Crystal	Symmetry	Case	Theory	Total energy with respect to the P3m1 configuration with 40% unlike-atom pairs [meV atom⁻¹]
trigonal In₂GaAlN₄	P3m1	P3m1-ordered, unlike-pair fraction 30%	GFN1-xTB (tight binding)	2.286